Simulation summary

## orthorhombic K2PdS2(100) slab [#55], 6.8 Å film
r2SCAN results
surface energy γ: 0.26 J/m²

## β-cobalt(111) slab, 4.0 Å film
PBEsol+SOC results
N(E) within ~0.2 eV of E_F: 0.787 states/eV per atom
maximum site-projected spin moment: 1.697 μB
max. abs. orbital moment on a single atom: 0.078 μB